First-principles data

Formula & Symmetry & Case & Theory & Remark & Result \\
\hline
triclinic Cl2O6 & P1 & - & r2SCAN+rVV10 & - & ΔEf 0.12 eV/atom \\
cubic Cs2F6FeK & Fm-3m & - & r2SCAN+U & the magnetic order is undecided & magnetization M 0.50 μB/atom \\
orthorhombic AcCl5Cs2 & Cmcm & no spin & PBE & - & crystallographic density Dx 3.52 g/cm³; cohesive energy 3.84 eV/atom \\
monoclinic Mo2O16P4Sr & P2_1/c & - & r2SCAN+U & - & largest atomic magnetic moment 0.44 μB; magnetization 0.00 T; energy of the lowest non-ferromagnetic order relative to the ferromagnetic state -4 meV per magnetic atom \\